DFT results

Within GGA-PBEsol, MgCu2SiS2Se2 (Fmm2) is found to have a directional harmonic mean hole mass ⟨1/mh*⟩⁻¹ of 0.466 mₑ, a Hill-averaged shear modulus GH of 26.70 GPa, an E_Hill of 71.59 GPa, a Poisson's ratio (Hill) of 0.341 and a longitudinal sound velocity vl (polycrystalline) of 5.130 km s⁻¹.
Mg2BaH6 (P4/mmm, No. 123) was studied in r²SCAN (remark: doubtful), where its directional harmonic mean hole mass ⟨1/mh*⟩⁻¹ equals 0.693 mₑ.
Within GGA-PBEsol, ThLi2GeSe3S (Pm, No. 6) is found to have a directional harmonic mean hole mass ⟨1/mh*⟩⁻¹ of 0.433 mₑ, a Hill-averaged shear modulus GH of 22.98 GPa, an E_Hill of 58.52 GPa, an ω_max(Γ) of the simulation cell of 269.9 1/cm, a Poisson's ratio (Hill) of 0.273 and a longitudinal sound velocity vl (polycrystalline) of 3.649 km s⁻¹.
AlAg2LiF6 (Fm-3m, No. 225) was studied in GGA-PBEsol (remark: doubtful), where its directional harmonic mean hole mass ⟨1/mh*⟩⁻¹ equals 2.523 mₑ.
Within HISS, Sr5BaS2Se4 (C2/m, No. 12) is found to have a directional harmonic mean hole mass ⟨1/mh*⟩⁻¹ of 0.537 mₑ, a Hill-averaged shear modulus GH of 30.27 GPa, an E_Hill of 74.71 GPa, an ω_max(Γ) of the simulation cell of 205.6 1/cm, a mixing enthalpy with respect to Immm Ba3SSe2 and Immm Sr3SSe2 of 9.413 meV atom⁻¹ and a Poisson's ratio (Hill) of 0.234.
Hf2GePtS8 (C2/m) was studied in mTASK (remark: doubtful), where its directional harmonic mean hole mass ⟨1/mh*⟩⁻¹ equals 0.857 mₑ.
Within vdW-DF-cx, AgBa2LiSb2 (P-6m2, No. 187) is found to have a directional harmonic mean hole mass ⟨1/mh*⟩⁻¹ of 0.108 mₑ.
ordered GeS0.5Se0.25Te0.25 (P4mm, No. 99) was studied in r²SCAN, where its directional harmonic mean hole mass ⟨1/mh*⟩⁻¹ equals 0.110 mₑ.
Pb4CaS5 (I4/m, No. 87) was studied in r²SCAN, where its directional harmonic mean hole mass ⟨1/mh*⟩⁻¹ equals 0.362 mₑ.
Within TASK, YLiC (F-43m, No. 216) is found to have a directional harmonic mean hole mass ⟨1/mh*⟩⁻¹ of 0.848 mₑ.
Al5GaP3Sb3 (Pmm2, No. 25) was studied in mTASK, where its directional harmonic mean hole mass ⟨1/mh*⟩⁻¹ equals 0.266 mₑ.
Within r²SCAN+rVV10, Pt2SnS4Se2 (P3m1, No. 156) is found to have a directional harmonic mean hole mass ⟨1/mh*⟩⁻¹ of 1.319 mₑ.
Within N12, PdBaTe (I41md, No. 109) is found to have a directional harmonic mean hole mass ⟨1/mh*⟩⁻¹ of 0.481 mₑ.
Within mBEEF, ordered Mg0.75Hg0.25S0.5Se0.5 (Pmm2, No. 25) (remark: doubtful) is found to have a directional harmonic mean hole mass ⟨1/mh*⟩⁻¹ of 0.796 mₑ.
GaAgP2S6 (C2, No. 5) was studied in optB88-vdW, where its directional harmonic mean hole mass ⟨1/mh*⟩⁻¹ equals 0.841 mₑ, its Hill-averaged shear modulus GH equals 16.78 GPa, its E_Hill equals 43.19 GPa and its Poisson's ratio (Hill) equals 0.287.
Ga3Pb3Ge2SbO14 (P321, No. 150) was studied in GGA-PBEsol, where its directional harmonic mean hole mass ⟨1/mh*⟩⁻¹ equals 1.629 mₑ, its Hill-averaged shear modulus GH equals 38.01 GPa, its E_Hill equals 101.7 GPa, its second-order elastic constant C11 equals 143.6 GPa and its second-order elastic constant C12 equals 77.82 GPa.